Simulation summary

(100)-oriented ordered ZrSn0.5Si0.5O4 surface in I-4m2, tetragonal, 6.8 Å thick layer by HSE06@PBE → calculated band-gap energy 4.06 eV
ZrTi3Mo4Si8 in C2, neutral C interstitial, 32-atom cell by PBE → mean density of states in a window of roughly ±0.4 eV centred on EF 0.596 states/eV per atom
Al6TiW in C2/m, monoclinic, Ga incorporated on the Al sublattice (next to 8 Al, 2 Ti and 2 W), 1 out of 18 by AM05 → mean density of states in a window of roughly ±0.4 eV centred on EF 0.304 states/eV per atom
Ge2PbSi in R3m, rhombohedral, P incorporated on the Ge sublattice (next to 1 Pb and 3 Si), 1 out of 14 by PET-OMat-S (machine-learned potential) → substitution energy E_sub 0.42 eV
(010)-oriented ordered InP0.5As0.25Sb0.25 surface in Cm, monoclinic, 8.6 Å thick layer by PBEsol → calculated band-gap energy 1.01 eV
ordered In0.5Al0.5N in P3m1, trigonal, neutral Al on the In site (site 2 of 4), periodic cell with 48 atoms by HSE06+D3(BJ) → calculated maximum bandgap in the neighbourhood of the Fermi energy 1.548 eV, calculated highest occupied to lowest unoccupied eigenvalue gap 1.548 eV [measured: In0.5Al0.5N (alloy, wurtzite, P63mc): optical gap = 2.56 eV (film, sputtered on sapphire, degenerate n-type 10^20-10^21 cm-3, Burstein-Moss shifted)]
SnPtS4 in P2/m, sheet, 2 layers by HSE06@PBE → ionization potential 6.71 eV
Sn2GeSiO8 in Cmmm, neutral Sn vacancy, 24-atom cell, from the pure elements by MACE-MPA-0 (machine-learned potential) → defect formation energy 9.11 eV
Na2CdSnSe4 in C2/m by PET-OMat-S (machine-learned potential) → wavenumber of the lowest-lying optical phonon at the Brillouin zone centre (negative if imaginary) 58.98 cm-1
B2CSe in R3m, rhombohedral by rev-vdW-DF2 (remark: doubtful) → average electron effective mass 0.51 mₑ
TaVC2 in R-3m, (10-10) surface, 5.3 Å film by PBE → E_vac − EF 4.26 eV
α-quartz germanium(IV) oxide in P3221, trigonal, N incorporated on the O sublattice, 5.56% N doping by PBEsol → total spin moment ms of the cell 1 Bohr magnetons
GeSi11 in P3m1, trigonal, neutral Ge monovacancy, periodic cell with 48 atoms by revTPSS (remark: doubtful) → total spin moment ms of the cell 0.222 Bohr magnetons, maximum spin magnetic moment on a single atom 0.058 Bohr magnetons
ω-tungsten diboride, neutral B monovacancy (site 2 of 3), 48-atom cell, B-rich growth conditions by PET-MAD-S 1.6 (machine-learned potential) → defect formation energy -0.80 eV
NaLaO2 in R-3m by PBEsol → lattice parameter a 3.645 angstrom, lattice constant c 16.57 angstrom
PtSSe2SnTe, free-standing 2D crystal by PBEsol (remark: doubtful) → conduction band minimum below the vacuum level 4.44 eV
(11-20)-oriented Co2CuTa surface in P3m1, trigonal, 4.0 Å thick layer by EAM (force field) → surface energy γ 2.04 J m-2
ordered NbW0.5Mo0.5S4 in Pmm2, orthorhombic, Ta incorporated on the Mo sublattice, 1 out of 4 by SevenNet-0 (machine-learned potential) (remark: doubtful: it includes the strain energy of another functional's geometry) → substitution energy E_sub -0.46 eV
Co2IrNi, (100) slab, ~10 Å thick ({100} of the parent tetragonal lattice), outermost Co replaced by Pt by RPBE → E_vac − EF 4.61 eV
(11-20)-oriented ordered Sr0.5Ca0.5Br2 surface in R-3m, rhombohedral, 10.4 Å thick layer by LDA → surface energy γ 0.36 J m-2
ordered In0.5Ga0.5S in R3m, rhombohedral, free-standing 2D crystal, 3L by SCAN → hole effective mass mh* harmonically averaged over directions 4.240 mₑ
CdPb3Se2Te2 in R3m, rhombohedral by PET-OMat-S (machine-learned potential) → ΔEf -0.45 eV/atom
ordered In0.25Ga0.75As in P-43m, cubic, neutral As self-interstitial, periodic cell with 32 atoms by r2SCAN+D3(BJ)-ATM → total spin moment ms of the cell 1 Bohr magnetons, maximum spin magnetic moment on a single atom 0.145 Bohr magnetons
(110)-oriented L10 AgAu surface, 6.2 Å thick layer by PBE → surface energy γ 0.91 J m-2